Formula	Symmetry	System	Functional	Remark	Result
amorphous Y2O3	-	reaction Y-O + NH3 → Y-NH2 + H-O of one molecule with one Y-O bond, at one 2.12 Å bond picked for a low transition state, with the attacked Y bonded to 5 O, and the leaving O to 4 Y at angles of 96°, 98° and 160° to the bond, before the molecule comes	r2SCAN+rVV10	a learned potential made the glass	Bader charge of the attacked Y 2.16 e; Bader charge of the leaving O -1.45 e
Al(CH₃O)I₂/D0_23-ZrAl₃(110) (Al-terminated)	-	-	RPBE//rev-vdW-DF2	the same calculation in rev-vdW-DF2 missed its lab check	adsorption energy (negative if bound) -1.94 eV; formation energy (against Al(s), CH4(g), H2O(g), HI(g) and H2(g)) -3.08 eV
Ga-Zn-O in the amorphous phase (Ga:Zn at. ratio 5:1)	-	O atom (neighbours Ga at 1.88 Å (which has 5 O), Zn at 1.91 Å (4 O), Ga at 2.01 Å (5 O)), quenched structure 3, no defects, broadening of 1 eV, energy axis shifted so the ZnO peak matches experiment	LAK with a full core hole on r2SCAN geometries	not checked against measurements; a learned potential made the glass	peak cross-section of the O K-edge absorption (1st of 2 peaks) 0.84 Mb; peak cross-section of the O K-edge absorption (2nd of 2 peaks) 0.91 Mb
reaction AlH(CH3)2* → AlH(CH3)* + CH3* on Al/Ni-terminated NiAl(110) precovered with 3.0 (EtCp) per nm²	-	supercell area of 1.64 nm²	harmonic transition-state theory on RPBE//rev-vdW-DF2	an adsorbed state may be short-lived; the saddle has no imaginary mode on a rigid slab	log10 of the backward rate constant in s⁻¹ (300 °C, per site at unit coverages) 5.2
H₂O + Cl → HCl + OH reaction with all species adsorbed on Si/Ti-terminated Ti₅Si₃(0001)	-	-	rev-vdW-DF2	this method missed its lab check; the program warned about an electronic state	activation barrier from the separately adsorbed reactants 1.29 eV
m-HfO₂	-	(Sn_Hf + Liᵢ) complex, net spin moment: 0 μB for charge +1, 1 μB for charge 0	HSE06	one charge is never the lowest (negative U); the host also self-traps holes; such values missed their lab check	emission width at 0 K (hole capture at charge 0) 0.60 eV
β-Ga₂O₃	-	(F_O + V_Ga) complex, 4 O around the Ga site (mean 1.84 Å) and 3 Ga around the O site (mean 1.91 Å), M = 1 μ_B for charge -1, 0 μ_B for charge -2, charge -2 in its metastable form	r²SCAN	such energies were too low in their lab check	vertical emission energy if radiative (electron capture at charge -1) 0.49 eV; vertical photoionization energy (electron release from charge -2) 2.51 eV
Cu2O	Pn-3m	N on O's site next to Zn on Cu's site, charge 0, C3v symmetry, local vibrational mode: the 2nd highest of 2, 2-fold degenerate	r²SCAN	its lab check passed, but had no case like this	harmonic wavenumber 690 cm-1; harmonic wavenumber (¹⁵N in place of ¹⁴N at the defect's N) 673 cm-1
MgZnSe2	P-4m2	Cd on Zn's site, an ordered alloy, with the pure elements as reservoirs	r2SCAN+rVV10 with HSE06 band edges	not checked against measurements	formation energy with Fermi level in mid gap 0.17 eV; most stable charge with Fermi level in mid gap 0.00 e
formation of CF₃C(O)CC(CF₃)O* and H* from an adsorbed hfac ligand on the Rh(100) facet	-	hfac: hexafluoroacetylacetonate	RPBE//rev-vdW-DF2	not checked against measurements	reaction energy (each species adsorbed separately) -0.12 eV
clean β-Mo₂N(001) slab	-	ordered monolayer of the phosphonic acid C12H27O3P (R-PO(OH)2 → RPO3H* + ½ H2, R = dodecyl), 3.69 molecules/nm², 2 per cell	BEEF-vdW on rev-vdW-DF2 geometries	this kind of calculation missed its lab check; r2SCAN+rVV10's magnetism here may be an artefact; such changes were mostly too negative; protons moved, so the layer isn't quite the equation's product	change in work function on coating -0.93 eV
molybdenum silicide MoSi₂	I4/mmm, No. 139	Moᵢ defect	r²SCAN	not checked against measurements; its lowest form is Mo on Si's site plus Si interstitial; a lower path may exist	migration volume (in the basal plane) 0.6 Å³; Vineyard attempt frequency (in the basal plane) 16 THz; magnitude of the saddle's imaginary frequency (in the basal plane) 2.8 THz